We ran PBEsol on the (11-20) facet of rhombohedral Li3SnZn [No. 160] (film thickness 4.6 Å) and found that its workfunction is 3.2 eV.